{"compound": "ZnInGaO4", "space_group": "R3m", "system": "Ce on In's site, ordered model, charge +1", "method": "HSE06", "remark": "its small supercell probably lowers the symmetry", "Ce-O bond length (3 nearest O atoms) [Å]": 2.24, "harmonic cerium–oxygen stretch constant for the 3 closest oxygen atoms [eV/Å²]": 5.1, "Ce–O distance (4th to 6th nearest O atoms) [Å]": 2.25, "Ce–O stretching force constant for the 4th to 6th nearest O atoms [eV/Å²]": 4.7}